ordered In0.5Ga0.5Te, freestanding sheet | HSE06@PBE (remark: doubtful) | electron affinity 3.59 eV
HfSTe, freestanding sheet | HSE06 hybrid DFT (remark: doubtful) | electron affinity 4.56 eV
WMoS4, sheet | DFT (PBEsol) | electron affinity 4.01 eV
BiSbI6, sheet | DFT (PBEsol) | electron affinity 3.93 eV
WS2, sheet, +2% biaxial strain in its plane | HSE06 hybrid DFT | electron affinity 4.19 eV
SnBiSbTe4, freestanding sheet, +1.5% biaxial strain in its plane | WC | electron affinity 4.59 eV
ordered InSe0.5S0.5, freestanding sheet | r2SCAN meta-GGA | electron affinity 4.32 eV
Bi2Te2Se, freestanding sheet | revPBE | electron affinity 4.05 eV